DFT results

| formula | symmetry | case | method | remark | result |
|---|---|---|---|---|---|
| rutile TiO2 | P42/mnm | Ru on Ti's site, charge +2, spin 1, about C2 symmetry, nucleus: Ti with 6 O at 1.83 to 2.12 Å, 3.04 Å from the atom with the most spin, mean of 2 alike | PBEsol on HSE06 geometries | hardly checked against measurements for such a metal | ⁴⁷Ti isotropic hyperfine coupling constant -5.46 MHz; ⁴⁷Ti anisotropic hyperfine coupling b (A∥ = a + 2b) -0.87 MHz |
| bixbyite In2O3 | - | Ti-Mg pair (Ti_In–Mg_In), charge +1, spin 1/2, on the In site with 6 O at a mean 2.18 Å and the In site with 6 O at a mean 2.19 Å, about C1 symmetry, nucleus: Ti with 6 O at 1.93 to 2.06 Å, part of the defect, 1.93 Å from the atom with the most spin | DD-PBE0 on HSE06 geometries | transition-metal guests' couplings missed their lab check; a lower, rearranged state exists; much of the isotropic part may be the PAW potential's error; the orbital term is left out, and may be large | ⁴⁷Ti isotropic hyperfine coupling constant 5.82 MHz |
| tetragonal SrTiO3 | I4/mcm | W on Ti's site, charge +1, spin 1/2, about C1 symmetry, nucleus: Ti with 6 O at 1.89 to 2.00 Å, 3.92 Å from the atom with the most spin | DD-PBE0 on HSE06 geometries | hardly checked against measurements for such a metal; much of the isotropic part may be the PAW potential's error; some of the distortion may be the host's own; the orbital term is left out, and may be large | ⁴⁷Ti isotropic hyperfine coupling constant 4.32 MHz |
| MgO | Fm-3m | Ti on Mg's site next to a vacancy of Mg, charge +2, spin 1, about C2v symmetry, nucleus: Ti with 6 O at 1.88 to 2.10 Å, part of the defect, 4.58 Å from the atom with the most spin | r²SCAN on HSE06 geometries | transition-metal guests' couplings missed their lab check; HSE06, which gave the structure, may spread the hole too far; in a test radical the isotropic part was over 25% off the all-electron value | ⁴⁷Ti isotropic hyperfine coupling constant -0.01 MHz; ⁴⁷Ti anisotropic hyperfine coupling b (A∥ = a + 2b) -0.03 MHz |
| monoclinic HfO2 | - | Li-Ti pair (Li_i–Ti_Hf), charge 0, spin 1/2, about C1 symmetry, nucleus: Ti with 7 O at 2.02 to 2.41 Å and 1 Li at 2.31 Å, part of the defect and with the most spin | DD-PBE0 on HSE06 geometries | transition-metal guests' couplings missed their lab check; much of the isotropic part may be the PAW potential's error; the orbital term is left out, and may be large | ⁴⁷Ti isotropic hyperfine coupling constant 41.3 MHz |
| wurtzite AlN | - | Ti-Ca pair (Ti_Al–Ca_Al), charge +1, spin 1/2, about C1 symmetry, nucleus: Ti with 4 N at 1.85 to 1.93 Å, part of the defect, 4.76 Å from the atom with the most spin | PBEsol on HSE06 geometries | transition-metal guests' couplings missed their lab check | ⁴⁷Ti isotropic hyperfine coupling constant 0.00 MHz; ⁴⁷Ti anisotropic hyperfine coupling b (A∥ = a + 2b) -0.03 MHz |
| C | Fd-3m | Ti on C's site, charge +1, spin 1/2, about C1 symmetry, nucleus: Ti with 12 C at 1.81 to 2.61 Å, part of the defect and with the most spin | HSE06 | transition-metal guests' couplings missed their lab check; much of the isotropic part may be the PAW potential's error; the orbital term is left out, and may be large | ⁴⁷Ti isotropic hyperfine coupling constant 2.64 MHz |
| hexagonal La2O3 | - | Ti atom occupying a La lattice site, charge 0, spin 1/2, about Cs symmetry, nucleus: Ti with 4 O at 1.91 to 2.03 Å, part of the defect and with the most spin | HSE06 | transition-metal guests' couplings missed their lab check; much of the isotropic part may be the PAW potential's error; the orbital term is left out, and may be large | ⁴⁷Ti isotropic hyperfine coupling constant 45.4 MHz |